crystal; case; functional; remark; ground-state q_Bader(Hf) [e]; QTAIM charge of Hf in the presence of the core hole, including the hole's charge [e]
non-crystalline HfO2 carrying 6.7 fluorine atoms per nm² of surface; "surface Hf atom (bonded to 5 O and F, and to N of the adsorbate; 3.4 Å below the adsorbate-free surface's top heavy atom) beside intact adsorbed NF3, surface coverage 0.84 nm⁻²"; r²SCAN on r²SCAN+rVV10 geometries; "one small patch, and a learned potential made the glass; the surface is metastable, as it has a lower form; at best metastable, as a reacted form is lower"; 2.63; 2.77